Calculations on Ta2O5 (space group C2/m) with DFT (PBE) yield a mean Ta–neighbor distance (5 nearest neighbors) of 1.943 Å.